monoclinic MgAg<sub>2</sub>SiTe<sub>3</sub>S in Cm; DFT-HSE06 (remark: doubtful: it includes the strain energy of another functional's geometry); energy relative to the composition-weighted average of MgAg<sub>2</sub>SiTe<sub>4</sub> and MgAg<sub>2</sub>SiS<sub>4</sub> in their I-42m forms: 21.29 meV atom⁻¹